crystal	symmetry	method	remark	highest phonon wavenumber at q = 0 (without LO–TO splitting) [cm^-1]
AlZr2Sc	I-4m2	DFT (PBEsol)	without LO-TO splitting	261
SiHF3 (trifluorosilane)	Cmc21	HSE06+D3	without LO-TO splitting	2407